| crystal | symmetry | case | functional | ε(0) |
|---|---|---|---|---|
| InScAl₂N₄ | P3m1 | on the lattice of InGaAl2N4 | GGA-PBEsol | 10 |